Calculated properties

Q: What does r2SCAN+rVV10 give for Cs3Sn2I2Cl5 (space group I4/mmm)?
A: The band centre from the valence band top (filled shells, I 5p) is -2.30 eV, the electrons per atom (filled shells, Cl 3p) is 5.6 and the band centre from the valence band top (filled shells, Cl 3p) is -3.93 eV.